Computed values

Q: What does PBEsol+D3(BJ) give for MgCd3SeTe3 (space group P3m1)?
A: The hole mass (harmonic mean over directions) is 0.234 m_e, the shear modulus (Hill average) is 12.25 GPa, the Young's modulus (Hill average) is 33.80 GPa, the elastic constant C11 is 64.29 GPa and the elastic constant C12 is 40.59 GPa.

Q: What does r2SCAN+SOC give for NWZr (space group Imma, orthorhombic)?
A: The volume is 13.6 Å³/atom.

Task: estimate the r2SCAN result for Cd2Hg3STe4 (space group R3m, rhombohedral).
Answer: lattice constant a 4.553 Å, lattice constant c 55.66 Å, density 6.825 g/cm³ and mean distance to the nearest neighbour 2.753 Å

Q: What does PBEsol give for HfTaSi2C4 (space group P3m1)?
A: The elastic constant C33 is 375.0 GPa, the elastic constant C44 is 24.97 GPa, the Poisson's ratio (Hill average) is 0.357, the longitudinal speed of sound in a polycrystal is 5.969 km/s, the transverse speed of sound in a polycrystal is 2.818 km/s and the elastic Debye temperature is 406.5 K.

Task: estimate the HSE06 result for C3Nb2W2 (space group R3m, rhombohedral).
Answer: calculated band gap 0.00 eV

Q: What does r2SCAN give for Cl6MoNa (space group R-3, rhombohedral) (+3% axial strain in the [0001] direction)?
A: The net magnetic moment is 0.12 μB/atom.

Task: estimate the Stillinger-Weber (force field) result for S2TeZn3 (space group I-4m2, tetragonal).
Answer: shear modulus (Hill average) 29.02 GPa, Young's modulus (Hill average) 78.61 GPa, elastic constant C11 167.5 GPa, elastic constant C12 62.28 GPa, elastic constant C13 68.25 GPa and elastic constant C33 100.3 GPa

Task: estimate the HSE06 result for Ca2CuS3 (space group Immm, orthorhombic).
Answer: density of states within about 0.2 eV of the Fermi level 0.090 states/eV per atom

Q: What does PBEsol give for Ir3NiSc4 (space group I4/mmm, tetragonal)?
A: The formation energy is -0.89 eV/atom.

Q: What does PBEsol give for Ba5S3SeTe (space group Cm, monoclinic)?
A: The lowest optical phonon at the zone centre (negative if imaginary) is 52.51 cm⁻¹, the mean electronic relative permittivity is 5.400 and the long-wavelength refractive index (mean over directions) is 2.324.

Task: estimate the r2SCAN result for AlAuS3Sr (space group Cmcm, orthorhombic).
Answer: lowest optical phonon at the zone centre (negative if imaginary) -91.14 cm⁻¹

Q: What does HSE06+D3 give for PdS2Cl6 (space group P-1) (at 1 GPa)?
A: The lowest optical phonon at the zone centre (negative if imaginary) is 55.38 cm⁻¹.

Task: estimate the PBEsol result for SiSrZn (space group P63/mmc, hexagonal).
Answer: density of states within about 0.2 eV of the Fermi level 0.246 states/eV per atom

Task: estimate the r2SCAN+D3(BJ) result for AsCaClMg (space group R-3m, rhombohedral) (pressurized to 1.5 GPa) (remark: without LO-TO splitting).
Answer: highest zone-center phonon frequency 308 cm-1

Task: estimate the SCAN+rVV10 result for BrClIRh (space group C2, monoclinic).
Answer: mean electron effective mass 1.15 m_e

Task: estimate the SevenNet-0 (machine-learned potential) result for CaSWO6 (space group P3).
Answer: lowest optical phonon at the zone centre (negative if imaginary) 88.57 cm⁻¹

Q: What does r2SCAN give for TaNbPt2 (space group C2/m) (+0.8% biaxial strain in the (001) plane)?
A: The longest distance from Pt to its first shell of neighbours is 2.924 Å and the strain normal to the (001) plane is -0.587 %.

Q: What does PBEsol give for As4IKO6 (space group P6/mmm, hexagonal)?
A: The elastic constant C33 is 28.28 GPa, the elastic constant C44 is 2.85 GPa and the Poisson's ratio (Hill average) is 0.309.

Task: estimate the PBEsol result for LaO10Pd4Y3 (space group Pm, monoclinic).
Answer: formation energy -2.25 eV/atom

Q: What does MACE-MPA-0 (machine-learned potential) give for Ba2GeMn4Pb3 (space group Amm2, orthorhombic) (remark: not the ground state)?
A: The bulk modulus is 41 GPa.

Q: What does r2SCAN give for AlGa2K3O6 (space group C2/m, monoclinic)?
A: The volume is 11.8 Å³/atom.

Task: estimate the r2SCAN result for Cd4Mg2SSe3Te2 (space group P1, triclinic).
Answer: calculated band gap 1.54 eV

Task: estimate the rVV10 result for h-BN (space group P63/mmc, hexagonal) (strained +1.5% in shear between [1-100] and [0001]).
Answer: lowest optical phonon at the zone centre (negative if imaginary) 46.48 cm⁻¹

Task: estimate the EAM (force field) result for AuPd4 (space group C2/m, monoclinic) (remark: without LO-TO splitting).
Answer: highest zone-center phonon frequency 202 cm-1